Simulation summary

thallous iodide (TlI), isolated sheet by HSE06@PBE → E_vac − E_VBM 5.79 eV
VMnB8 in P2/m by PET-OMat-S (machine-learned potential) → K0 248 GPa